First-principles data

| Compound | Space group | Case | Theory | Unrelaxed formation energy E_f [eV] | Total magnetic moment change ΔM [Bohr magnetons] |
|---|---|---|---|---|---|
| Ba2Si3O8 (dibarium trisilicate) | P21/c, No. 14 | neutral O vacancy (VO), Wyckoff 4e, x = 0.5, y = 0.65, z = 0.71, oxygen-rich growth conditions | r2SCAN meta-GGA | 6.64 | 0.0 |